DFT results

Q: What does HISS give for interstitial H in amorphous In2O3 (in cells of 150 atoms) (averaged across sites) (remark: a learned potential made the glass; not checked against measurements; some of its traps are shallow in r2SCAN, and may ionise in a larger cell)?
A: The energy of a hydroxyl group with two neighbouring trapped electrons, referenced to the hydride (net charge -1) is -0.13 eV.

Task: estimate the HISS result for H interstitial in amorphous Ga-Sn-O (Ga:Sn = 1:1) (averaged across sites) (remark: a learned potential made the glass; not checked against measurements; some of its traps are shallow in r2SCAN, and may ionise in a larger cell).
Answer: energy of a hydroxyl group with two neighbouring trapped electrons, referenced to the hydride (net charge -1) -0.96 eV

Q: What does DD-PBE0 give for amorphous indium gallium tin oxide (In:Ga:Sn = 1:1:1 in atomic ratio) with interstitial hydrogen (averaged across sites) (remark: a learned potential made the glass; not checked against measurements; some of its traps are shallow in r2SCAN, and may ionise in a larger cell)?
A: The energy of a hydroxyl group with two neighbouring trapped electrons, referenced to the hydride (net charge -1) is -1.05 eV.